Calculated properties

Compound & Functional & Distance to the nearest Au atom (at its lowest site) [Å] & Height above the clean surface's outermost atom (at its lowest site) [Å] & Bader charge (at its lowest site) [e] & Magnitude of its Hirshfeld spin moment (at its lowest site) [μB] & Energy in the hcp hollow less that in the fcc hollow [eV] \\
\hline
single Al atom adsorbed on Au(111) at a biaxial strain of −1.5% & r²SCAN+rVV10 & 2.49 & 1.85 & 1.26 & 0.00 & 0.046 \\